Computed values

Compound	Space group	System	Theory	Result
cubic La2 Mg1 Pd1	Fm-3m	-	r²SCAN	density 6.13 g/cm³; energy above competing phases 186 meV/atom; cohesive energy 3.74 eV/atom; states at Fermi level 0.75 per eV per atom
monoclinic Si1 Te4 Tl2 Zn1	C2/c	temperature: 300	Boltzmann equation in PET-MAD, on a structure that the potential relaxed and DFT didn't	mean width of the phonons, as a share of their frequency, at 300 K by the Boltzmann equation in a learned potential 19.26 %
L12 LaSn$_{3}$	Pm-3m	spin-orbit: if heavy	Eliashberg theory (on r2SCAN's linear response, with PBEsol's spin-orbit correction)	coherence length without defects in r2SCAN, with any correction for spin-orbit coupling 85 nm; spread of the superconducting gap over the Fermi surface in r2SCAN, with any correction for spin-orbit coupling 24 %; product of λ and the phonons' mean square energy in r2SCAN, with any correction for spin-orbit coupling 89 meV²
cubic O6 Sr2 Ta1 Ti1	Fm-3m	(111) face	r²SCAN	work function 2.7 eV
monoclinic Be1 Cs4 Sn2 Te8 Zn1	Cc	-	r2SCAN+rVV10	density 4.86 g/cm³; energy above competing phases 3 meV/atom; cohesive energy 3.01 eV/atom
rhombohedral C3 N5 Ti8	R-3m	(01-12) face	r²SCAN	surface energy 1.6 J/m²
Sr3SnS4	R-3m	-	r²SCAN	shear modulus 33 GPa; Young's modulus 82 GPa
cubic Ag3 Ge5 P6	I-43m	carriers: electrons	HSE06 with spin-orbit coupling where it matters, over all directions	mean electron mass 0.22 electron masses